[r2SCAN] bixbyite indium oxide, F at an interstitial site: nearest-neighbour F–In distance, charge state 0 = 2.13 Å, nearest-neighbour F–In distance, charge state -1 = 2.24 Å